YTeH [P-6m2] was studied in PBEsol+SOC (remark: doubtful), where its electron effective mass equals 0.32 m_e.
Within GGA-PBEsol, GaNi$_{3}$Ba$_{2}$ [Pmm2, no. 25] is found to have a lowest optical phonon at the zone centre (negative if imaginary) of 62.76 cm⁻¹.
Within HSE06 hybrid DFT, Sc3AlC [P63/mmc] is found to have a calculated band gap of 0.00 eV.
Zn6SeS5 [P-62m] was studied in DFT-LDA, where its formation energy equals -0.71 eV/atom.
PdCoP [P4/nmm, no. 129] was studied in r2SCAN meta-GGA, where its formation energy equals -0.56 eV/atom.
Within G0W0+BSE, AlB$_{2}$N$_{3}$ [Imm2, no. 44] is found to have a refractive index at 589 nm with excitons of 2.144.
Hg$_{4}$MgSTe$_{4}$ [I$\bar{4}$m2, no. 119] was studied in r2SCAN meta-GGA (remark: without LO-TO splitting), where its highest zone-center phonon equals 270 cm-1.
Within PBEsol+D3(BJ), Cd$_{6}$S$_{4}$TeSe [Cm, no. 8] (remark: doubtful: it includes the strain energy of another functional's geometry) is found to have a formation energy of -0.54 eV/atom.